Computed values

Q: What does transition-state theory on RPBE with r²SCAN+rVV10's prefactor give for an isolated Ir adatom on strained Ru(0001) (in-plane ε_xx = ε_yy = −1.5%) (remark: not checked against measurements)?
A: The surface-diffusion hop rate per path, lowest-barrier direction, 25 °C is 130000 s⁻¹, the surface-diffusion hop rate per path, lowest-barrier direction, 100 °C is 3.7e+06 s⁻¹, the surface-diffusion hop rate per path, lowest-barrier direction, 250 °C is 1.8e+08 s⁻¹ and the surface-diffusion hop rate per path, lowest-barrier direction, 400 °C is 1.5e+09 s⁻¹.

Task: estimate the transition-state theory on RPBE with r²SCAN+rVV10's prefactor result for an individual W ad-atom on W(110) whose topmost layer has one in four atoms replaced by Zn (remark: not checked against measurements; the added element's arrangement is assumed).
Answer: surface-diffusion hop rate per path, lowest-barrier direction, 25 °C 1.1e-20 s⁻¹, surface-diffusion hop rate per path, lowest-barrier direction, 100 °C 3.6e-14 s⁻¹, surface-diffusion hop rate per path, lowest-barrier direction, 250 °C 8.9e-07 s⁻¹ and surface-diffusion hop rate per path, lowest-barrier direction, 400 °C 0.011 s⁻¹

Q: What does transition-state theory on r²SCAN+rVV10 give for a lone copper adatom on Cu(100) (remark: this method missed its lab check on barriers)?
A: The surface-diffusion hop rate per path, lowest-barrier direction, 25 °C is 110 s⁻¹, the surface-diffusion hop rate per path, lowest-barrier direction, 100 °C is 14000 s⁻¹, the surface-diffusion hop rate per path, lowest-barrier direction, 250 °C is 3.6e+06 s⁻¹ and the surface-diffusion hop rate per path, lowest-barrier direction, 400 °C is 7.9e+07 s⁻¹.

Q: What does transition-state theory on RPBE give for a single Ru adatom on Co(0001) with 0.25 ML Pt substituted into the top layer (remark: not checked against measurements; the added element's arrangement is assumed)?
A: The surface-diffusion hop rate per path, lowest-barrier direction, 25 °C is 85 s⁻¹, the surface-diffusion hop rate per path, lowest-barrier direction, 100 °C is 10000 s⁻¹, the surface-diffusion hop rate per path, lowest-barrier direction, 250 °C is 2.4e+06 s⁻¹ and the surface-diffusion hop rate per path, lowest-barrier direction, 400 °C is 4.8e+07 s⁻¹.

Task: estimate the transition-state theory on RPBE with r²SCAN+rVV10's prefactor result for Ge_1 on Ir(111) (remark: the same calculation in r2SCAN+rVV10 missed its lab check on barriers).
Answer: surface-diffusion hop rate per path, lowest-barrier direction, 25 °C 3.8e+09 s⁻¹, surface-diffusion hop rate per path, lowest-barrier direction, 100 °C 1.4e+10 s⁻¹ and surface-diffusion hop rate per path, lowest-barrier direction, 250 °C 6.1e+10 s⁻¹

Q: What does transition-state theory on rev-vdW-DF2 give for a lone Au adatom on H/Si(111) with every first-layer Si atom bearing one H (remark: the same calculation in r2SCAN+rVV10 missed its lab check on barriers; it has partly or wholly broken a bond of the surface; the program warned about an electronic state; the prefactor is assumed, and may be tenfold off)?
A: The surface-diffusion hop rate per path, lowest-barrier direction, 25 °C is 1100 s⁻¹, the surface-diffusion hop rate per path, lowest-barrier direction, 100 °C is 130000 s⁻¹, the surface-diffusion hop rate per path, lowest-barrier direction, 250 °C is 3.1e+07 s⁻¹ and the surface-diffusion hop rate per path, lowest-barrier direction, 400 °C is 6.8e+08 s⁻¹.

Task: estimate the transition-state theory on RPBE with r²SCAN+rVV10's prefactor result for a single W adatom on Ta(110) with 0.25 ML Si substituted into the top layer (remark: not checked against measurements; the adatom is metastable, as it's lower once it enters or rearranges the surface; the added element's arrangement is assumed).
Answer: surface-diffusion hop rate per path, lowest-barrier direction, 25 °C 7.1e-16 s⁻¹, surface-diffusion hop rate per path, lowest-barrier direction, 100 °C 2.7e-10 s⁻¹, surface-diffusion hop rate per path, lowest-barrier direction, 250 °C 0.00062 s⁻¹ and surface-diffusion hop rate per path, lowest-barrier direction, 400 °C 2.1 s⁻¹

Task: estimate the transition-state theory on RPBE with r²SCAN+rVV10's prefactor result for a single Ru adatom on two layers of pseudomorphic Pd on Mo(110) (remark: not checked against measurements; the adatom is metastable, as it's lower once it enters or rearranges the surface; the adatom is partly embedded, or the surface buckles under it; probably depends on the cell's size; the added element's arrangement is assumed).
Answer: surface-diffusion hop rate per path, lowest-barrier direction, 25 °C 8.1 s⁻¹, surface-diffusion hop rate per path, lowest-barrier direction, 100 °C 1800 s⁻¹, surface-diffusion hop rate per path, lowest-barrier direction, 250 °C 810000 s⁻¹ and surface-diffusion hop rate per path, lowest-barrier direction, 400 °C 2.4e+07 s⁻¹

Task: estimate the transition-state theory on PBEsol result for an isolated C atom adsorbed on the clean α-Al2O3(0001) surface (remark: the same calculation in r2SCAN+rVV10 missed its lab check on barriers; the prefactor is assumed, and may be tenfold off).
Answer: surface-diffusion hop rate per path, lowest-barrier direction, 25 °C 7.9e-07 s⁻¹, surface-diffusion hop rate per path, lowest-barrier direction, 100 °C 0.0062 s⁻¹, surface-diffusion hop rate per path, lowest-barrier direction, 250 °C 180 s⁻¹ and surface-diffusion hop rate per path, lowest-barrier direction, 400 °C 60000 s⁻¹

Q: What does transition-state theory on RPBE with r²SCAN+rVV10's prefactor give for a single Al adatom on Al(111) under 3% of biaxial compression (remark: not checked against measurements; only a scale, as the barrier is under 3 kT)?
A: The surface-diffusion hop rate per path, lowest-barrier direction, 25 °C is 1.7e+12 s⁻¹, the surface-diffusion hop rate per path, lowest-barrier direction, 100 °C is 1.9e+12 s⁻¹, the surface-diffusion hop rate per path, lowest-barrier direction, 250 °C is 2.2e+12 s⁻¹ and the surface-diffusion hop rate per path, lowest-barrier direction, 400 °C is 2.4e+12 s⁻¹.